According to hybrid DFT (HSE06), RbLi2I2Br in Pnma has a calculated lowest direct bandgap of 4.97 eV.

According to r²SCAN+U, K$_{4}$Ti$_{9}$O$_{20}$ in C2, no. 5 has a calculated lowest direct bandgap of 3.54 eV.

According to rev-vdW-DF2, Sn$_{4}$As$_{3}$Te in R-3m, no. 166 has a density of 6.63 g/cm^3, an energy relative to competing phases of 29 meV per atom and a Fermi-level density of states of 0.46 per eV per atom.

According to DFT (r2SCAN), boron subarsenide (B$_{6}$As) has a r2SCAN high-frequency relative permittivity of 7.41.

According to r²SCANh, TiSnO3 in R3m has a magnetization M of 0.00 μB per atom.

At the DFT (r2SCAN) level, the (10-12) surface plane of SrHfS$_{2}$ in P6$_{3}$/mmc, no. 194 shows a work function φ of 3.06 eV.

At the r²SCAN+U level, MgVSiO$_{4}$ in Pnma, no. 62 shows a calculated lowest direct bandgap of 2.80 eV.

According to r²SCAN+rVV10, SiSF$_{8}$ in R3, no. 146 has a magnetization M of 0.00 μB per atom.